Calculated properties

With GGA-PBE, we obtain for aluminum telluride (space group R3) (+4.5% [1-100]/[0001] shear strain) a CBM effective mass of 0.16 m0.

With r²SCAN, we obtain for Hf2ZrVO8 (space group Cmmm) ((001) plane strained biaxially by -2.4%) a lattice parameter a of 6.527 Å, a cell length b of 6.566 Å, a lattice parameter c of 6.448 Å, a theoretical density of 7.538 g/cm³, an average distance from each atom to its closest neighbor of 1.975 Å and a minimum first-shell distance around Zr of 2.026 Å.